Simulation summary

| Compound | Space group | Functional | Remark | Result |
|---|---|---|---|---|
| Ba3Rh4Zn4 | I-43m, No. 217 | r2SCAN | metallic, and in good metals electrons carry most of the heat | Pugh's ratio B/G 2.27; longitudinal sound velocity 3.94 km/s; transverse sound velocity 2.08 km/s; mean acoustic wave velocity 2.32 km/s; Debye temp. 246 K; minimal lattice thermal conductivity (k_min) 0.57 W/mK |
| Li2USnTe4 | P2/m | r²SCAN+rVV10 | - | magnetic moment 0.00 μB per atom |
| Mg3Rh2PtIn3 | P-62m, No. 189 | r2SCAN | - | interband imaginary permittivity ε″ at 0.5 eV 90; interband imaginary permittivity ε″ at 0.75 eV 48; interband imaginary permittivity ε″ at 1 eV 43; interband imaginary permittivity ε″ at 1.25 eV 22; interband imaginary permittivity ε″ at 1.5 eV 14; interband imaginary permittivity ε″ at 2 eV 12 |
| Ca2Mn2Si4O11(OH)4·2H2O | C2, No. 5 | r²SCAN+U | - | ⟨μ_spin(Mn)⟩ including induced moments 4 Bohr magnetons |